amorphous InGaZnO$_{4}$ generated with a cooling rate of 270 K/ps, In atom (neighbours O at 2.13, 2.14, 2.14, 2.15, 2.39 and 2.57 Å; nearest metal Ga at 3.00 Å; 4.71 Å from the defect) at an O vacancy (charge +1; the missing O was bonded to 1 Ga and 2 Zn; nearest metals Ga at 1.6 Å, Zn at 2.0 Å, Zn at 2.4 Å, Ga at 2.7 Å and Ga at 2.7 Å) by DFT (r2SCAN) (remark: not checked against measurements; a learned potential made the glass; this method's Ga and In couplings were 30 to 70% too small in two measured radicals; the isotropic part lacks core polarization; this form is never the stable one in HSE06) → isotropic hyperfine parameter a for In-115 54.2 MHz, A$_{min}$(¹¹⁵In) (hyperfine principal value of smallest magnitude) 53.1 MHz, principal ¹¹⁵In hyperfine coupling constant of intermediate magnitude 53.2 MHz, largest-magnitude eigenvalue of the In-115 hyperfine matrix 56.3 MHz